With WC, we obtain for the (110) surface of Ag4Al [I4/m] (4.5 Å film) (remark: doubtful: it includes the strain energy of another functional's geometry) an E$_{surf}$ of 1.2 J m⁻². With GGA-PBEsol, we obtain for Ca$_2$Ti$_2$SnO$_8$(110) surface [C2/m] (film thickness 5.3 Å) an E$_{surf}$ of 0.8 J m⁻². Calculations on Ti$_3$Zn$_2$O(001) surface [P4$_1$32] (film thickness 10.1 Å) with GGA-PBEsol yield an E$_{surf}$ of 2.2 J m⁻². With GGA-PBEsol, we obtain for MnGaGe(001) surface [I4/mmm] (film thickness 23.0 Å) an E$_{surf}$ of 1.3 J m⁻².